Calculated properties

With PBEsol (partly with r²SCAN force constants) + T-matrix and Boltzmann transport, we obtain for a substitutional Rh dopant (Rh$_{Si}$) in diamond cubic Si (charge +1, no free-carrier scattering, 1e20 defects/cm³) (remark: the same calculation in r2SCAN missed its lab check on dopants that give free carriers; from a small supercell, whose images affect the defect strongly) a mean phonon-defect scattering rate from the force-constant change alone (1 THz) of 0.085 ns⁻¹, a mean phonon-defect scattering rate from the force-constant change alone (1.5 THz) of 0.43 ns⁻¹, a mean phonon-defect scattering rate from the force-constant change alone (2 THz) of 1.4 ns⁻¹, a mean phonon-defect scattering rate from the force-constant change alone (3 THz) of 49 ns⁻¹, a mean phonon-defect scattering rate from the force-constant change alone (4 THz) of 80 ns⁻¹ and a mean phonon-defect scattering rate from the force-constant change alone (6 THz) of 82 ns⁻¹.